Q: What does ωB97M-V/C-PCM//B3LYP-D4 give for the aqueous-phase attack of the H2F3⁻ ion that cleaves the Si–N bond of Si(NHSiH3)(NH2)2-NHSiH3 (a cluster representing silicon nitride) (with 3 extra explicit water molecules and 1 M etchant, via an associative route) (remark: this method missed its lab check)?
A: The Gibbs free energy of association of the separated reactants into the reactant complex at 25 °C is 15.6 kJ/mol, the Gibbs free energy of the first transition state (Si-F bond formation) relative to the separated reactants at 25 °C is 38.6 kJ/mol, the ΔG of the first intermediate (adduct) vs. separated reactants at 25 °C is -27.0 kJ/mol, the Gibbs free energy change from the isolated reactants to the second transition state (involving 2 H transfers) at 25 °C is -7.6 kJ/mol, the Gibbs free energy of the second intermediate (adduct) relative to the separated reactants at 25 °C is -37.3 kJ/mol and the relative Gibbs energy of the third transition state (Si-F bond formation, 25 °C, separated reactants = 0) is 15.9 kJ/mol.

Task: estimate the PBEsol + non-self-consistent spin-orbit coupling on rescaled r2SCAN geometries result for a free-standing (100) nanofilm (thickness 0.67 nm) of niobium phosphide (I4_1md, tetragonal) (slab of 4 atomic layers, ordered O adlayer (2.6 atoms/nm²) on the top surface) (remark: functionals differ widely on its moments).
Answer: density of states at the Fermi energy per conductor atom 0.499 states/(eV atom)

Q: What does r2SCAN ΔSCF give for a Zn atom (neighbours O at 1.90, 2.05 and 2.08 Å; H at 1.66 Å; nearest metal Zn at 2.81 Å; 1.66 Å from the defect) at an O vacancy holding one H (charge -1; as H on metal; the missing O was bonded to 1 In, 1 Ga and 1 Zn; nearest metals In at 1.9 Å, Ga at 2.0 Å, Zn at 2.4 Å, In at 2.5 Å and Ga at 3.0 Å) in amorphous In-Ga-Zn oxide (In:Ga:Zn = 3:2:1) (remark: not checked against measurements; a learned potential made the glass; it may ionize in a larger cell; metals trap two of the electrons, and in HSE06 such forms are almost never as stable as charge +1; includes a lasting rearrangement of the glass; without the cell's charged background, about 0.2 eV higher per unit of positive charge)?
A: The XPS chemical shift ΔE_b of the Zn 2p level relative to its mean in the defect-free film is 0.44 eV.

Task: estimate the HSE06 result for the N_O-N_O associate in θ-alumina (charge -1, spin 1/2, on the O site with 3 Al at a mean 1.79 Å and the O site with 3 Al at a mean 1.79 Å, about C2h symmetry, nucleus: Al with 3 O at 1.77 to 1.80 Å and 1 N at 1.78 Å, 1.78 Å from the atom with the most spin, mean of 4 alike) (remark: this charge is never the stable one; the isotropic part lacks core polarization).
Answer: smallest-magnitude principal component of A(²⁷Al) -20.7 MHz, ²⁷Al principal hyperfine constant A_ii (middle in magnitude) -21.4 MHz and ²⁷Al principal hyperfine constant A_ii (largest in magnitude) -23.8 MHz

Task: estimate the HSE06 result for the Y_Zr-Y_Zr associate in zirconium silicate (I4_1/amd, tetragonal) (charge -1, spin 1/2, about Cs symmetry, nucleus: Y with 8 O at 2.22 to 2.47 Å, part of the defect, 2.47 Å from the atom with the most spin) (remark: the isotropic part lacks core polarization).
Answer: isotropic HFCC of ⁸⁹Y 2.92 MHz and axial component b of the ⁸⁹Y hyperfine tensor (where A∥ = a + 2b) 0.06 MHz

Q: What does r2SCAN give for a Ga atom (bonded to 5 O; 3.22 Å from the defect) at an O vacancy (charge +2; the missing O was bonded to 3 Ga; nearest metals Ga at 1.7 Å, Ga at 2.4 Å, Ga at 2.7 Å, Ga at 2.9 Å and Ga at 3.2 Å) in Ga-Zn-O in the amorphous phase (Ga:Zn at. ratio 5:1) (remark: not checked against measurements; a learned potential made the glass; without the cell's charged background, about 0.2 eV higher per unit of positive charge; with the core hole its sign may differ)?
A: The initial-state ΔBE(Ga 1s) vs. the Ga mean in the defect-free film is 0.25 eV and the Ga 1s BE shift (initial state only, same atom, defective minus pristine) is 0.15 eV.

Task: estimate the PBEsol on r2SCAN geometries result for a Ni_Zr center in zirconium carbide (Fm-3m, cubic) (rich limits from the elemental reference phases or the onset of spontaneous vacancy formation, neglecting secondary compound phases) (remark: not checked against measurements).
Answer: solution energy of Ni under Zr-rich conditions, relative to bulk Ni 5.19 eV and solution energy of Ni under C-rich conditions, relative to bulk Ni 4.23 eV

Q: What does RPBE//rev-vdW-DF2 give for the reaction Ir(C2H4)2(acac)* + O* → Ir(CH3C(O)CC(CH3)O)(C2H4)2* + OH* on Ir(211) precovered with 7.7 O per nm² (1.82 nm² cell, acac: acetylacetonate) (remark: the barrier may be too high, as the path starts above the reactants' lowest state; the clean surface's cell may differ in width; it binds differently on the clean surface)?
A: The ΔΔE_TS (covered − clean, each vs. gas phase) is 4.10 eV.

Task: estimate the r2SCAN+rVV10//rev-vdW-DF2 result for an adlayer of acac on Al/Cu-terminated θ-CuAl2(101) (1.41 nm² cell, acac: acetylacetonate) (remark: not checked against measurements).
Answer: average formation energy per adsorbate at a coverage of 0.7 nm⁻², relative to gas-phase CH4, H2O and H2 3.88 eV, average formation energy per adsorbate at a coverage of 1.4 nm⁻², relative to gas-phase CH4, H2O and H2 3.94 eV, average formation energy per adsorbate at a coverage of 2.1 nm⁻², relative to gas-phase CH4, H2O and H2 4.03 eV, average formation energy per adsorbate at a coverage of 2.8 nm⁻², relative to gas-phase CH4, H2O and H2 4.16 eV and average formation energy per adsorbate at a coverage of 3.6 nm⁻², relative to gas-phase CH4, H2O and H2 4.24 eV

Q: What does r2SCAN ΔSCF on r2SCAN+rVV10 geometries give for a surface Al atom (bonded to 3 N and F; 1.8 Å below the adsorbate-free surface's top heavy atom) beside intact adsorbed TiCl4 on AlN(0001), with three F for every four top Al atoms (coverage 1.00 per nm²) (remark: its lab check passed, but had no case like this; the slab has an unscreened polarization field; the slab's own field lowers the top's lines by roughly 0.55 eV against the substrate's; its calibration, in a metal, may not carry over; a bond of the surface opens)?
A: The BE(Al 2p3/2) relative to E_vac of the surface prior to adsorption (single-line experimental calibration) is 80.91 eV.

Q: What does LAK on r2SCAN geometries give for an O atom (bonded to 4 In; 3.27 Å from the defect) at an O vacancy (charge 0; the missing O was bonded to 4 In; nearest metals In at 1.9 Å, In at 2.1 Å, In at 2.3 Å, In at 2.8 Å and In at 3.9 Å) in amorphous In2O3 (remark: such values missed their lab check; a learned potential made the glass; the structure isn't a minimum in HSE06; it may ionize in a larger cell)?
A: The NQCC C_Q for ¹⁷O is -2.29 MHz.

Q: What does HSE06 give for an Os_Zr center in m-zirconia (charge -1, spin 1/2, about C1 symmetry, nucleus: O with 3 Zr at 2.14 to 2.28 Å and 1 Os at 2.16 Å, 2.16 Å from the atom with the most spin)?
A: The net p-electron spin within the atom's projector augmented-wave sphere is 0.011 electrons.

Task: estimate the PBE0-D4//rev-vdW-DF2 result for solid Os(C5Me5)H5 (crystal of discrete molecules, P21212, 4 f.u. per primitive cell) (remark: the same calculation in rev-vdW-DF2 missed its lab check on differences between like compounds; melting and decomposition are ignored; this method overstates metal-organics' vapor pressures, on average over tenfold; a very soft mode may overstate the entropy and pressure).
Answer: log₁₀(P_sat/Pa) at 25 °C 1.0, log₁₀(P_sat/Pa) at 50 °C 2.1, log₁₀(P_sat/Pa) at 100 °C 3.8, log₁₀(P_sat/Pa) at 150 °C 5.1 and sublimation temperature at 1 Torr vapor pressure 324 K

Task: estimate the HSE06 on r2SCAN geometries result for an In atom (bonded to 5 O; 3.61 Å from the defect) at an O vacancy (charge +2; the missing O was bonded to 2 In and 2 Zn; nearest metals Zn at 2.2 Å, In at 2.5 Å, In at 2.6 Å, Zn at 2.7 Å and Zn at 3.1 Å) in In-Zn-O in the amorphous phase (In:Zn at. ratio 1:2) (remark: such values missed their lab check, which had only other elements; a learned potential made the glass).
Answer: QCC C_Q for In-115 -82 MHz

Q: What does r2SCAN+rVV10//rev-vdW-DF2 give for N2O* → N2* + O* on Ru(0001) with 0.6 p-cymene molecules per nm² preadsorbed (1.59 nm² cell, cymene: p-cymene) (remark: not checked against measurements)?
A: The reaction energy with each species adsorbed separately is -2.99 eV.

Task: estimate the RPBE//r2SCAN+rVV10 result for the removal of one surface atom as NF3(g) on originally bare cubic-phase TaN(100) in which 2.6 N per nm² were replaced by 3 F apiece (0.77 nm² supercell) (remark: not checked against measurements; an upper bound; r2SCAN+rVV10's magnetism here may be an artefact; the starting surface has a lower form).
Answer: energy required for removal at the least strongly held site found, any ligands being taken from the surface 11.71 eV

Task: estimate the r2SCAN result for the Li_Zn-Li_Zn associate in wurtzite zinc oxide (most stable geometry for each charge state) (remark: not checked against measurements).
Answer: minimum principal component of the elastic dipole tensor for q = 0 (positive = expansive) -1.5 eV, intermediate eigenvalue of the elastic dipole tensor in charge state 0 (positive for lattice expansion) 1.8 eV and highest principal component of the elastic dipole tensor, P_max (charge state 0, positive for expansion of the host) 5.0 eV

Task: estimate the PBEsol result for interstitial P in zinc-blende GaAs (F-43m) (charge -1) (remark: from a small supercell, whose images affect the defect strongly).
Answer: interatomic distance r(P–Ga) to the 3rd closest Ga atom 3.00 Å, P–Ga bond-stretching force constant k (3rd closest Ga atom) 0.9 eV/Å², P–As distance to the 2nd nearest As atom 3.05 Å, P–As stretching force constant for the 2nd nearest As atom 1.3 eV/Å², interatomic distance r(P–As) to the 3rd closest As atom 3.21 Å and P–As bond-stretching force constant k (3rd closest As atom) 1.2 eV/Å²

Q: What does TASK on r2SCAN+rVV10 geometries give for hexagonal MoTe2 (2H, P63/mmc) with 6.25% Sb occupancy of the Te site (1.6×10²¹ Sb atoms/cm³) (periodically doped bulk layered solid, neutral dopants, cell held at the pristine r2SCAN+rVV10 size and shape, no spin-orbit interaction) (remark: not checked against measurements)?
A: The K conduction valley energy referenced to the CBM in the undoped host is 0.027 eV, the doped-minus-undoped energy of the conduction valley at K relative to the conduction band edge is 0.022 eV, the energy of the K valence-band valley below the valence-band maximum in the undoped host is 0.038 eV and the change on doping in the depth of the valence valley at K below the valence band edge is 0.115 eV.

Task: estimate the PBEsol on HSE06 geometries result for the Y_Hf-Y_Hf associate in polar orthorhombic hafnium oxide (Pca2_1, orthorhombic) (charge -1, spin 1/2, about C1 symmetry, nucleus: Hf with 7 O at 2.03 to 2.28 Å, 4.51 Å from the atom with the most spin) (remark: this charge is never the stable one; the electron may be partly the host's own; the isotropic part lacks core polarization).
Answer: isotropic hyperfine coupling constant of ¹⁷⁷Hf 0.79 MHz and dipolar ¹⁷⁷Hf hyperfine coupling constant T (A∥ = a_iso + 2T) 2.18 MHz

Task: estimate the transition-state theory on ωB97M-V//r2SCAN+rVV10 result for the reaction O-ZnCl* + H → O-Zn* + HCl (ligand's removal by a hydrogen atom; following O-H* + ZnCl2 → O-ZnCl* + HCl; the grafted Zn is bonded to one O and one OH of the surface) on α-cristobalite SiO2(101) with 4.9 Q3 silanols (single Si-OH) per nm² (1.63 nm² supercell) (remark: not checked against measurements).
Answer: lg(r/s⁻¹) per free surface site, gas → TS, 1 Torr, 100 °C -4.3, lg(r/s⁻¹) per free surface site, gas → TS, 1 Torr, 200 °C -2.2, lg(r/s⁻¹) per free surface site, gas → TS, 1 Torr, 300 °C -0.9 and lg(r/s⁻¹) per free surface site, gas → TS, 1 Torr, 400 °C 0.1

Q: What does r2SCAN give for In-site-doped InSb (F-43m) with 4.5×10²⁰ Ga atoms per cm³ (3.12% of that sublattice) (periodic dopant array, charge state q = 0, cell fixed to the undoped r2SCAN+rVV10 lattice, no SOC) (remark: not checked against measurements)?
A: The M_rms·V_cell for dopant scattering of electrons (q = 0.83 Å⁻¹, states 0.74 eV from E_c) is 85 eV Å³.

Task: estimate the r2SCAN+rVV10 result for a rearranged form of amorphous Ta2O5 with OH, after replacing 0.8 OH per nm² by Br (1.27 nm² cell) (remark: one patch of a glass that a learned potential made; the starting surface has a lower form).
Answer: N_broken (back bonds, per cell) 0

Task: estimate the r2SCAN+rVV10 result for an O atom (in C4H12O4Ti; bonded to C and Ti; accepting an H bond from O) of reacted Ti(OMe)4 (turned into C4H13O5Ti (with OH from the slab, on Si)) on Si(100)-(2×1), with one OH and one H on each dimer, and every OH on the same side of the row (coverage 0.85 per nm²) (remark: the surface is metastable, as it has a lower form; other products may be lower).
Answer: d_O-C 1.42 Å, d_O-Ti 1.90 Å, length of the hydrogen bond accepted from oxygen, measured between H and the acceptor 1.76 Å and perpendicular height above the outermost heavy atom of the adsorbate-free substrate 1.3 Å